Calculated properties

compound & space group & case & theory & result \\
\hline
ordered Cs$_{0.5}$Li$_{0.5}$TaO$_3$ & P4/mmm & - & DFT (PBEsol) & volume 12.9 Å³ per atom \\
ordered Hf$_{0.5}$Zr$_{0.25}$Ti$_{0.25}$O$_2$ & P$\bar{4}$2m & under biaxial strain of +1.5% in the (001) plane, other dimensions fixed & DFT (PBEsol) & total energy per atom referenced to zero strain 7.915 meV atom⁻¹; average in-plane stress (σ$_{xx}$ + σ$_{yy}$)/2 (tensile > 0) 7.607 GPa \\